{"formula": "orthorhombic TiGe3O8", "sg": "Pmmm, orthorhombic", "case": "Sb atom occupying a Ge lattice site (site 2 of 3), substitution level 1/9", "xc": "optPBE-vdW", "remark": "doubtful: it includes the strain energy of another functional's geometry", "substitutional energy [eV]": 1.69}
{"formula": "monoclinic Co3NiSi8", "sg": "C2/m, monoclinic", "case": "neutral Si vacancy (site 4 of 4), relative to the pure elements, supercell of 36 atoms", "xc": "SevenNet-l3i5 (machine-learned potential)", "formation energy E_f [eV]": 1.80}
{"formula": "MoAl5", "sg": "P6322", "case": "Mn substituting for Al (site 1 of 3), 1 in 30", "xc": "DFT-LDA", "electronic DOS in a window of about ±0.4 eV centered on the Fermi energy [states/eV per atom]": 0.317, "spin polarization near the Fermi level [%]": 11.75, "net spin magnetic moment per cell [μB]": 3.672, "max. atomic spin moment ms [μB]": 2.828}
{"formula": "Cs2AgPbCl6", "sg": "I4/m", "case": "S substituting for Cl (site 1 of 2), 1 in 18", "xc": "DFT (PBEsol)", "a-axis length [angstrom]": 7.493, "unit-cell parameter c [angstrom]": 10.48, "doped-site bond distance d_avg, averaged over the 2 nearest neighbours [angstrom]": 2.478, "per-atom volume change ΔV/V0 [%]": -1.178}
{"formula": "cubic MnAuCuAl", "sg": "F-43m, cubic", "xc": "MACE-MPA-0 (machine-learned potential)", "K0 [GPa]": 125}
{"formula": "tetragonal TiCoNiZn(100) surface", "sg": "I-4m2, tetragonal", "case": "3.8 Å thick layer", "xc": "r²SCAN+rVV10", "work function Φ [eV]": 4.30}
{"formula": "hexagonal ordered Ba0.75Sr0.25(11-20) surface", "sg": "P-6m2, hexagonal", "case": "6.4 Å thick layer", "xc": "DFT (PBEsol)", "surface formation energy [J/m2]": 0.39}
{"formula": "Co3Pt5", "sg": "P4/mmm", "case": "(110) surface, 9.5 Å film", "xc": "r2SCAN meta-GGA", "magnetization M [Bohr magnetons per atom]": 1.01}
{"formula": "HfTiS2Se2", "case": "Ta substituting for Hf in a sheet, 1 in 6", "xc": "GAM", "remark": "doubtful", "work function Φ [eV]": 5.28}
{"formula": "monoclinic Hf2VSnSe8", "sg": "P2/m, monoclinic", "xc": "r²SCAN+D3(BJ)", "remark": "not the ground state", "mean interlayer distance [angstrom]": 6.082}
{"formula": "monoclinic WPt4Cu3", "sg": "C2/m, monoclinic", "case": "neutral Cu on the Pt site, 32-site supercell", "xc": "DFT (PBEsol)", "remark": "doubtful: it relaxed to a cell whose proportions differ from the given one's by over 8%", "electronic DOS in a window of about ±0.4 eV centered on the Fermi energy [states/eV per atom]": 0.574}
{"formula": "trigonal Cs2ScCoBr6", "sg": "P-3m1, trigonal", "case": "neutral Cs vacancy, relative to the pure elements, supercell of 30 atoms", "xc": "AM05", "remark": "doubtful: it includes the strain energy of another functional's geometry", "formation energy E_f [eV]": 2.66}
{"formula": "tetragonal Ni4Cu4Zn", "sg": "I4/mmm, tetragonal", "xc": "HSE06 hybrid DFT", "remark": "doubtful: it includes the strain energy of another functional's geometry", "formation energy per atom [eV atom⁻¹]": 0.06}
{"formula": "rhombohedral Li7NbO6", "sg": "R3, rhombohedral", "case": "neutral Li vacancy (site 3 of 3), relative to the pure elements, supercell of 28 atoms", "xc": "DFT (PBEsol)", "formation energy E_f [eV]": 4.21}
{"formula": "Sc5Cu4Al", "case": "(101)-oriented film, ~13 Å slab cut parallel to the {510} planes of the cubic parent structure", "xc": "r2SCAN meta-GGA", "work function Φ [eV]": 3.58}
{"formula": "Ca4AsP7", "sg": "Cm", "xc": "r2SCAN meta-GGA", "calculated energy gap [eV]": 0.00}